CsRbAgInCl6 in F-43m; PBE+D3 (remark: doubtful: it includes the strain energy of another functional's geometry); energy of mixing from Cs2AgInCl6 and Rb2AgInCl6 in the Fm-3m structure: -9.598 meV/atom